Formula  Symmetry  System  Method  Remark  Result
amorphous SiO2 terminated with 2.1 OSiMe3 and 2.1 OH per nm²  -  O atom (in C2HF3O2; bonded to H and C; donating an H bond to O) of reacted CF3COOH (turned into C3H4F3O2 (with CH3 from the slab, on Si)), θ = 0.69 nm⁻²  r2SCAN ΔSCF on r2SCAN+rVV10 geometries  not checked against measurements; one small patch, and a learned potential made the glass; the surface is metastable, as it has a lower form; other products may be lower  O 1s core-electron binding energy shift (ΔCEBE) relative to the O with bonded neighbours H and C in CF3COOH vapour -3.42 eV; O 1s initial-state CLS relative to the O bonded to H and C in the free CF3COOH molecule -2.20 eV; final-state contribution to the O 1s core-level shift vs. gas-phase CF3COOH O bonded to H and C -1.22 eV
amorphous In-Ga-Zn oxide (In:Ga:Zn = 3:2:1)  -  O atom (neighbours Ga at 1.88 Å (which has 4 O), Ga at 2.01 Å (5 O), In at 2.13 Å (5 O), In at 2.45 Å (5 O); 3.39 Å from the defect) at an O vacancy (charge 0; the missing O was bonded to 1 In, 1 Ga and 2 Zn; nearest metals In at 1.7 Å, Zn at 1.9 Å, Zn at 2.2 Å, Ga at 2.6 Å and In at 3.6 Å)  HSE06 ΔSCF on r2SCAN geometries  not checked against measurements; a learned potential made the glass; includes a lasting rearrangement of the glass  ΔEB(O 1s) with respect to the pristine-film O average 0.85 eV
non-crystalline In–Ga–Zn oxide with [In]:[Ga]:[Zn] = 2:1:3  -  O atom (neighbours Zn at 1.95 Å (which has 4 O), Zn at 1.99 Å (4 O), Zn at 2.05 Å (4 O), Ga at 2.14 Å (4 O); 2.55 Å from the defect) at an O vacancy holding one H (charge +1; as H on metal; the missing O was bonded to 2 In, 1 Ga and 1 Zn; nearest metals Ga at 1.7 Å, In at 2.2 Å, In at 2.5 Å, Zn at 2.5 Å and Ga at 3.2 Å)  LAK ΔSCF on r2SCAN geometries  not checked against measurements; a learned potential made the glass; without the cell's charged background, about 0.2 eV higher per unit of positive charge  ΔEB(O 1s) with respect to the pristine-film O average 0.08 eV
a-Al2O3 on (-201)-oriented β-Ga2O3  -  O atom (bonded to 3 Al at 1.77 to 1.83 Å; 3.6 Å from the defect's centre; 1.0 Å into the amorphous Al2O3 from the interface) at interstitial H (charge -1; 1.1 Å into the amorphous Al2O3 from the interface) in a stack  PBEsol ΔSCF on HSE06 geometries  atoms' shifts narrowly missed their lab check; one small model of the interface; the glass has partly ordered; includes this model's interface dipole  core-level O 1s binding-energy shift relative to the mean line inside the β-Ga2O3 without the defect -0.51 eV; initial-state part of the O 1s shift (relative to the mean line inside the β-Ga2O3 without the defect) -1.54 eV; final-state (screening) part of the O 1s shift (relative to the mean line inside the β-Ga2O3 without the defect) 1.03 eV
non-crystalline In–Ga–Zn oxide with [In]:[Ga]:[Zn] = 1:1:2  -  O atom (neighbours Zn at 1.87 Å (which has 3 O), Zn at 1.94 Å (4 O), Zn at 1.94 Å (5 O); 3.26 Å from the defect) at an O vacancy holding one H (charge -1; as H on metal; the missing O was bonded to 2 In and 2 Zn; nearest metals Zn at 1.7 Å, Zn at 2.0 Å, In at 2.1 Å, In at 2.1 Å and In at 3.1 Å)  LAK ΔSCF on r2SCAN geometries  not checked against measurements; a learned potential made the glass; it may ionize in a larger cell; metals trap two of the electrons, and in HSE06 such forms are almost never as stable as charge +1; without the cell's charged background, about 0.2 eV higher per unit of positive charge  ΔEB(O 1s) with respect to the pristine-film O average -1.09 eV
amorphous In-Ga oxide (In:Ga = 1:5)  -  O atom (of a hydroxyl; neighbours Ga at 1.96 Å (which has 5 O), In at 2.13 Å (6 O); H at 0.989 Å; 0.99 Å from the defect) at interstitial H (charge +1; as a hydroxyl; nearest metals Ga at 2.5 Å, Ga at 2.6 Å, In at 2.7 Å, Ga at 3.2 Å and Ga at 3.4 Å)  r2SCAN ΔSCF  a learned potential made the glass; includes a lasting rearrangement of the glass; without the cell's charged background, about 0.2 eV higher per unit of positive charge  ΔEB(O 1s) with respect to the pristine-film O average 0.51 eV
non-crystalline ZrO2 layer over a non-crystalline Al2O3 underlayer  -  O atom (bonded to 2 Al at 1.79 to 1.98 Å and 1 Zr at 2.04 Å; 4.8 Å from the defect's centre; 0.2 Å into the amorphous Al2O3 from the interface) at an O vacancy (charge 0; 0.9 Å into the amorphous Al2O3 from the interface) in a stack  HSE06 ΔSCF  atoms' shifts narrowly missed their lab check; one small model of the interface; includes a wider rearrangement of the stack  O 1s CLS vs. the same atom with the defect absent 0.15 eV
non-crystalline Al2O3 layer over a non-crystalline InGaZn4O7 underlayer  -  O atom (bonded to 3 In at 2.06 to 2.33 Å; 2.1 Å from the defect's centre; 2.5 Å into the amorphous InGaZn4O7 from the interface) at an O vacancy (charge +2; 1.4 Å into the amorphous InGaZn4O7 from the interface) in a stack  HSE06 ΔSCF  atoms' shifts narrowly missed their lab check; one small model of the interface  O 1s CLS vs. the same atom with the defect absent 0.85 eV
(0001) face of ruthenium with 25% of its hcp hollows filled by oxygen in a 2×2 superstructure  -  O atom (bonded to C and Si) of intact adsorbed Si(nPr)(OMe)3, θ = 0.57 nm⁻²  RPBE ΔSCF on r2SCAN+rVV10 geometries  not checked against measurements  core-level O 1s binding-energy shift (relative to O bonded to C and Si in gaseous Si(nPr)(OMe)3, after adding the adsorbate-free surface's work function) 0.05 eV
nitrided SiO2 on the polar faces of 4H-SiC  -  O atom (bonded to 1 C at 1.43 Å and 1 Si at 1.62 Å with an angle of 137°; 2.6 Å from the defect's centre; 0.6 Å into the amorphous SiO2 from the interface at the C face (000-1) of 4H-SiC) at interstitial H (charge +1; 0.1 Å into the amorphous SiO2 from the interface at the C face (000-1) of 4H-SiC) in a stack  r2SCAN ΔSCF on HSE06 geometries  atoms' shifts narrowly missed their lab check; one small model of the interface  O 1s CLS vs. the same atom with the defect absent 0.58 eV
amorphous InGaZnO4 surface at a coverage of 6.9 OH per nm²  -  O atom (in C5H8InO3; bonded to C and In; one of 2 alike) of the adsorbed product of the step O-In(acac)2* + H2O → O-In(OH)(acac)* + Hacac (earlier: In(acac)3 binds at O-H and loses acac as Hacac), θ = 0.86 nm⁻²  PBEsol ΔSCF on r2SCAN+rVV10 geometries  its lab check passed, but had no case like this; one small patch, and a learned potential made the glass; the surface is metastable, as it has a lower form; the product may have lower forms  O 1s core-level shift with respect to the substrate line 1.61 eV
nitrided SiO2 on Si(001)  -  O atom (bonded to 2 Si at 1.61 to 1.63 Å with an angle of 142°; 2.1 Å from the defect's centre; 5.5 Å into the amorphous SiO2 from the other interface) at a Si dangling bond (backed by three O) with added Cl (charge 0; 5.7 Å into the amorphous SiO2 from the interface) in a stack  r2SCAN ΔSCF on HSE06 geometries  atoms' shifts narrowly missed their lab check; one small model of the interface  core-level shift (CLS) of O 1s from its mean binding energy inside the pristine (defect-free) amorphous SiO2 0.38 eV
clean (111) surface of palladium  -  O atom (in OH; bonded to H, and to 2 Pd of the surface; donating an H bond to O) of reacted H2O2 (split into 2 × OH (on Pd)), θ = 0.95 nm⁻²  PBEsol ΔSCF on r2SCAN+rVV10 geometries  not checked against measurements; other products may be lower  O 1s core-level shift relative to O bonded to H and O in gas-phase H2O2 (adsorbate-free surface's work function added) -5.81 eV
model 2 of an amorphous SiO2 film on amorphous InGaZnO4  -  O atom (bonded to 1 H at 0.97 Å, 1 Zn at 1.94 Å and 1 In at 2.15 Å; bonded to the added H; 1.8 Å into the amorphous InGaZnO4 from the interface) at Cu on Ga's site with added H (charge -1; 3.7 Å into the amorphous InGaZnO4 from the interface) in a stack  r2SCAN ΔSCF on HSE06 geometries  atoms' shifts narrowly missed their lab check; one small model of the interface; includes a wider rearrangement of the stack; a lower structure may be missing  core-level shift (CLS) of O 1s from its mean binding energy inside the pristine (defect-free) amorphous InGaZnO4 1.38 eV
amorphous Hf0.5Zr0.5O2 on amorphous SiO2  -  O atom (bonded to 3 Zr at 2.02 to 2.09 Å; 2.3 Å from the defect's centre; 5.2 Å into the amorphous Hf0.5Zr0.5O2 from the interface) at an O vacancy (charge 0; 5.6 Å into the amorphous Hf0.5Zr0.5O2 from the interface) in a stack  PBEsol ΔSCF on HSE06 geometries  atoms' shifts narrowly missed their lab check; one small model of the interface; includes a wider rearrangement of the stack  O 1s CLS vs. the same atom with the defect absent 0.05 eV; initial-state part of the defect-induced O 1s BE shift (same atom, with vs. without the defect) 0.16 eV; core-hole screening contribution to the O 1s shift with respect to the same atom in the absence of the defect -0.11 eV
amorphous HfO2 on amorphous InGaZnO4  -  O atom (bonded to 3 Ga at 1.87 to 1.92 Å; 3.0 Å from the defect's centre; 4.6 Å into the amorphous InGaZnO4 from the other interface) at an O vacancy (charge +2; 6.5 Å into the amorphous InGaZnO4 from the interface) in a stack  PBEsol ΔSCF on HSE06 geometries  atoms' shifts narrowly missed their lab check; one small model of the interface  core-level shift (CLS) of O 1s from its mean binding energy inside the pristine (defect-free) amorphous InGaZnO4 1.19 eV; initial-state (IS) core-level shift ΔEIS of O 1s, with the mean binding energy inside the defect-free amorphous InGaZnO4 taken as zero 0.96 eV; screening contribution to the O 1s binding-energy shift with respect to the average inside the a-InGaZnO4 without the defect 0.23 eV
amorphous InZnO_x (In/Zn = 1/3)  -  O atom (neighbours Zn at 1.90 Å (which has 4 O), Zn at 2.02 Å (4 O), Zn at 2.04 Å (4 O), In at 2.07 Å (5 O); 2.38 Å from the defect) at an O vacancy (charge +2; the missing O was bonded to 2 In and 2 Zn; nearest metals Zn at 2.3 Å, Zn at 2.4 Å, In at 2.5 Å, In at 2.6 Å and Zn at 2.9 Å)  LAK ΔSCF on r2SCAN geometries  not checked against measurements; a learned potential made the glass; without the cell's charged background, about 0.2 eV higher per unit of positive charge  ΔEB(O 1s) with respect to the pristine-film O average 0.58 eV
monoclinic ZrO2  P21/c  Al on Zr's site next to Ga on Zr's site, charge -2, atom: O with 1 Al at 1.92 Å and 2 Zr at 2.13 to 2.17 Å, 1.9 Å from the defect  r2SCAN ΔSCF  such values missed their lab check  O 1s core-level shift relative to the same site in the perfect crystal -0.89 eV; O 1s core-level binding energy shift relative to the average over O sites in the perfect crystal -0.66 eV; initial-state contribution to the O 1s core-level shift relative to the same site in the perfect crystal -0.95 eV; final-state relaxation contribution to the O 1s BE shift from the perfect-lattice value at the same site 0.06 eV
amorphous GaZnO_x (Ga/Zn = 2/1)  -  O atom (neighbours Ga at 1.93 Å (which has 4 O), Ga at 1.94 Å (4 O), Zn at 2.03 Å (4 O), Ga at 2.09 Å (5 O); 3.52 Å from the defect) at an O vacancy holding one H (charge +1; as H on metal; the missing O was bonded to 3 Ga; nearest metals Ga at 1.6 Å, Ga at 2.7 Å, Ga at 3.2 Å, Ga at 3.4 Å and Zn at 3.4 Å)  r2SCAN ΔSCF  not checked against measurements; a learned potential made the glass; without the cell's charged background, about 0.2 eV higher per unit of positive charge  ΔEB(O 1s) with respect to the pristine-film O average 0.10 eV
non-crystalline In–Ga–Zn oxide with [In]:[Ga]:[Zn] = 2:3:1  -  O atom (neighbours Ga at 1.86 Å (which has 4 O), Ga at 1.87 Å (4 O), In at 2.20 Å (6 O)), pristine, quenched model 6  HSE06 ΔSCF on r2SCAN geometries  not checked against measurements; a learned potential made the glass  ΔEB(O 1s) with respect to the pristine-film O average 0.61 eV
Hf0.5Zr0.5O2-on-SiO2 dielectric stack on the (001) surface of silicon  -  O atom (bonded to 3 Zr at 2.06 to 2.35 Å; 2.5 Å from the defect's centre; 3.8 Å into the amorphous Hf0.5Zr0.5O2 from the SiO2/Hf0.5Zr0.5O2 interface nearest the channel's lower face) at an O vacancy (charge +2; 2.8 Å into the amorphous Hf0.5Zr0.5O2 from the SiO2/Hf0.5Zr0.5O2 interface nearest the channel's lower face) in a stack  HSE06 ΔSCF  atoms' shifts narrowly missed their lab check; one small model of the interface; atoms move off their sites; the defect has rebonded away from its first site; a final state kept from drawing electrons into an empty level; includes this model's interface dipole  O 1s binding energy shift with respect to the average peak position within the amorphous SiO2 on top of the channel without the defect -1.34 eV
Al2O3 on (0001) 4H-SiC  -  O atom (bonded to 3 Al at 1.80 to 1.87 Å; 2.6 Å from the defect's centre; 2.8 Å into the amorphous Al2O3 from the interface at the Si face (0001) of 4H-SiC) at interstitial H (charge -1; 2.8 Å into the amorphous Al2O3 from the interface at the Si face (0001) of 4H-SiC) in a stack  HSE06 ΔSCF  atoms' shifts narrowly missed their lab check; one small model of the interface; includes a wider rearrangement of the stack; atoms move off their sites  O 1s CLS vs. the same atom with the defect absent -1.38 eV
HfO2 film on the Si(001) substrate  -  O atom (bonded to 3 Hf at 2.03 to 2.28 Å; 2.4 Å from the defect's centre; 2.8 Å into the amorphous HfO2 from the interface) at an O vacancy (charge 0; 2.7 Å into the amorphous HfO2 from the interface) in a stack  PBEsol ΔSCF on HSE06 geometries  atoms' shifts narrowly missed their lab check; one small model of the interface  core-level shift (CLS) of O 1s from its mean binding energy inside the pristine (defect-free) amorphous HfO2 -0.48 eV; initial-state (IS) core-level shift ΔEIS of O 1s, with the mean binding energy inside the defect-free amorphous HfO2 taken as zero -0.18 eV; screening contribution to the O 1s binding-energy shift with respect to the average inside the a-HfO2 without the defect -0.30 eV
Mo(110)/m-HfO2(010)/Mo(110) stack with 5.6 extra O atoms per nm²  -  O atom (bonded to 1 Mo at 2.01 Å and 2 Hf at 2.03 to 2.05 Å; 2.9 Å from the defect's centre; 1.9 Å into the monoclinic HfO2(010) from the electrode's outer plane) at N on O's site (1.7 Å into the monoclinic HfO2(010) from the electrode's outer plane) in a stack  r2SCAN ΔSCF  atoms' shifts narrowly missed their lab check; one small model of the interface  O 1s CLS vs. the same atom with the defect absent -0.10 eV